Computed values

1. ZrSn₃SSe₇ in P3m1, no. 156: PET-OMat-S+D3(BJ) (machine-learned potential) (remark: without LO-TO splitting) highest-frequency Γ mode without LO–TO splitting 306 1/cm
2. Cs₂HgTe in Fm-3m, no. 225: DFT-r2SCAN (remark: without LO-TO splitting) highest-frequency Γ mode without LO–TO splitting 71 1/cm
3. ordered Sc₀.₂Ga₀.₄Al₀.₄N in R3m, no. 160, under biaxial strain of +1% in the (0001) plane, other dimensions fixed: DFT-PBEsol (remark: without LO-TO splitting) highest-frequency Γ mode without LO–TO splitting 768 1/cm
4. YAlF₆ in Fm-3m, no. 225: DFT-PBEsol (remark: without LO-TO splitting) highest-frequency Γ mode without LO–TO splitting 646 1/cm
5. Ag₅Al in P4/mmm, no. 123, +1.5% [100] uniaxial strain: DFT-HSE06 (remark: without LO-TO splitting) highest-frequency Γ mode without LO–TO splitting 226 1/cm
6. MgLu2GeO6 in R3: SevenNet-0+D3(BJ) (machine-learned potential) (remark: without LO-TO splitting) highest-frequency Γ mode without LO–TO splitting 657 1/cm
7. KCo2P2 in I4/mmm: SevenNet-0 (machine-learned potential) (remark: without LO-TO splitting) highest-frequency Γ mode without LO–TO splitting 353 1/cm
8. weberite-type La3TaO7 in Cmcm, -0.5% uniaxial strain along [100]: DFT-PBEsol (remark: without LO-TO splitting) highest-frequency Γ mode without LO–TO splitting 839 1/cm
9. ZrTiPt in P4/nmm: PET-OMat-S (machine-learned potential) (remark: without LO-TO splitting) highest-frequency Γ mode without LO–TO splitting 282 1/cm
10. Sr2BaAl in P4mm: SevenNet-0 (machine-learned potential) (remark: without LO-TO splitting) highest-frequency Γ mode without LO–TO splitting 162 1/cm
11. ordered Mg₀.₂₅Cd₀.₅Zn₀.₂₅Te in R3m, no. 160: DFT-PBEsol (remark: without LO-TO splitting) highest-frequency Γ mode without LO–TO splitting 267 1/cm
12. Mn₂VO₄ in C2/m, no. 12, with the lattice vectors of Zn₂VO₄: MACE-MPA-0 (machine-learned potential) (remark: without LO-TO splitting) highest-frequency Γ mode without LO–TO splitting 674 1/cm
13. Ti₂Pd₃ in C2/m, no. 12: DFT-PBEsol (remark: without LO-TO splitting) highest-frequency Γ mode without LO–TO splitting 255 1/cm
14. Nb₃Se₂ in R-3m, no. 166: BEEF-vdW (remark: without LO-TO splitting) highest-frequency Γ mode without LO–TO splitting 271 1/cm
15. W₂Ga in I4/mcm, no. 140: PET-OMat-S (machine-learned potential) (remark: without LO-TO splitting) highest-frequency Γ mode without LO–TO splitting 328 1/cm
16. Cu₅Ge in Cmmm, no. 65: DFT-PBEsol (remark: without LO-TO splitting) highest-frequency Γ mode without LO–TO splitting 237 1/cm